H2O/Ir(111), clean surface, molecularly adsorbed at 0.98 per nm²; vdW-DF2; shortest bond from adsorbate O to surface Ir 2.46 Å